Calculated properties

H-transfer step from adsorbed CH2NH to the Co(0001) surface, CH2NH* → CHNH* + H* by RPBE//rev-vdW-DF2 -> activation barrier from the adsorbed reactant 0.29 eV, energy of the transition state relative to the gas-phase reactant -0.27 eV
amorphous InGaZnO4 of low density (5.24 g/cm³), In atom (bonded to 5 O at 2.09 to 2.31 Å), defect-free, quenched sample 5 by LAK on r²SCAN geometries (remark: such values missed their lab check, which had only other elements; a learned potential made the glass) -> quadrupole coupling C_Q of ¹¹⁵In -184 MHz